First-principles data

Crystal & Case & Method & Remark & Spin polarisation near the Fermi level [%] \\
\hline
alpha-elemental iron (110) & 5.9 Å thick layer & PBEsol & doubtful & -17.30 \\